tetragonal AgYOTe (P4/nmm, No. 129), for T = 300 K / r²SCAN / median speed (heat carriers along the best direction): 1.7 km/s / median lifetime (heat carriers along the best direction): 1.0 ps
triclinic BiAgP2S6 (P-1, No. 2) / r²SCAN + SOC (remark: The undoped crystal's own electrons and holes change the coefficient by 10 μV/K or more up to 10¹⁸ per cm³ at 900 K, and the second set's often at heavier doping and lower temperature too. Those values hang on the gap, and on giving electrons and holes the same relaxation time. r2SCAN usually makes a gap too narrow. HSE06 gives these bands a gap of 1.56 eV) / undoped Seebeck coefficient (best conducting, 600 K): -304 μV/K / undoped Seebeck coefficient (best conducting, 900 K): -197 μV/K / undoped Seebeck coefficient (second, 600 K): -826 μV/K / undoped Seebeck coefficient (second, 900 K): -508 μV/K / undoped Seebeck coefficient (third, 600 K): -289 μV/K / undoped Seebeck coefficient (third, 900 K): -126 μV/K